Simulation summary

compound; space group; method; remark; E_f [eV/atom]; experiment
Ti2Pt3S4Se6; No. 156; rev-vdW-DF2; -; -0.76; -
Mn2Ni2Al7; No. 12; BEEF-vdW; doubtful: the cells may be in different spin or electronic states, so their differences needn't come from the stated change; -0.38; -
ordered inverse spinel Mg2TiO4; -; DFT (PBEsol); -; -2.94; Mg2TiO4 (Fd-3m): formation enthalpy -2164 kJ/mol (298 K)
AuRhS2; No. 194; N12; -; -0.32; -